According to HSE, a neutral Sr monovacancy (VSr) (12-fold site) in Ruddlesden-Popper Sr3Mn2O7 (48-atom supercell) (remark: not the ground state) has a calculated largest energy gap near the Fermi level of 0.403 eV, a calculated gap between the highest occupied and lowest unoccupied levels of 0.403 eV, a total spin moment ms of the cell of 22 Bohr magnetons and a maximum local spin moment of 2.848 Bohr magnetons. According to HSE, In4GaB2As7 (Imm2) has a calculated largest energy gap near the Fermi level of 0.438 eV and a calculated gap between the highest occupied and lowest unoccupied levels of 0.438 eV. According to r²SCAN, O-site S (SO) (next to 1 W) in tungsten trioxide (P63/mcm, hexagonal) (1-in-18 replacement) has a calculated largest energy gap near the Fermi level of 1.403 eV and a calculated gap between the highest occupied and lowest unoccupied levels of 1.403 eV. Experimentally, undoped WO3 (P21/c) has a band gap of 2.7 eV. According to r²SCAN, neutral interstitial H (H_i) in Ti2VO6 (P42/mnm, tetragonal) (36-atom supercell) has a calculated largest energy gap near the Fermi level of 0.904 eV and a calculated gap between the highest occupied and lowest unoccupied levels of 0.050 eV. At the DD-RSH-CAM level, a neutral H vacancy in H2MnSeO5 (C2/c) (36-atom cell) (remark: not the ground state; doubtful) shows a calculated largest energy gap near the Fermi level of 3.192 eV. At the HSE level, Mg-site Li (LiMg) (site 2 of 2) in Mg2ZnSn5O8 (Pmm2, orthorhombic) (1-in-4 replacement) shows a calculated largest energy gap near the Fermi level of 1.482 eV and a calculated gap between the highest occupied and lowest unoccupied levels of 0.000 eV. At the HSE level, Mg substituting for Fe in Fr3FeF6 (Fm-3m) (1 in 4) shows a calculated largest energy gap near the Fermi level of 4.209 eV, a calculated gap between the highest occupied and lowest unoccupied levels of 0.000 eV, a total spin moment ms of the cell of 14 Bohr magnetons and a maximum local spin moment of 4.078 Bohr magnetons. According to GGA-PBEsol, cadmium diarsenide (I4122, tetragonal) has a calculated largest energy gap near the Fermi level of 0.259 eV and a calculated gap between the highest occupied and lowest unoccupied levels of 0.259 eV. Experiment gives it a band gap of 1.0 eV (tetragonal).